Simulation summary

[harmonic transition-state theory on RPBE//rev-vdW-DF2] surface reaction H2O2(ads) → 2 OH(ads) on Rh(111) with CO preadsorbed at a coverage of 9.9 nm⁻², supercell area of 1.01 nm² (remark: the reactant is unbound in this method, so this means little): log₁₀ of the forward rate constant k_f (s⁻¹) at 200 °C = 9.4, log₁₀ of the forward rate constant k_f (s⁻¹) at 300 °C = 9.9, log₁₀ of the forward rate constant k_f (s⁻¹) at 400 °C = 10.2